Computed values

crystal; space group; theory; centroid of the occupied Se 4p PDOS (E_F = 0) [eV]
La₂PSe; Pmmn, #59; r2SCAN+rVV10; -4.22
GaCu₃Se₄; I4̄2m, #121; r2SCAN meta-GGA; -3.30